Computed values

With LDA, we obtain for Ca-Ti co-doped wurtzite GaN with 4.17% Ca and 4.17% Ti on the cation sites (stress-free, one quasi-random Ga44Ca2Ti2N48 cell, single domain) (remark: not checked against measurements) an elastic stiffness C11 of 335 GPa, an elastic stiffness C12 of 139 GPa, an elastic stiffness C13 of 109 GPa, an elastic stiffness C33 of 357 GPa and an elastic stiffness C44 of 87 GPa.

Calculations on shear displacement by [100] across the (001) plane in tetragonal GeO2 [P4_2/mnm] (between atomic planes 1.44 Å apart) with PBEsol on r2SCAN geometries (remark: not checked against measurements) yield an unstable stacking-fault energy, relaxed only along the normal of 5035 mJ/m².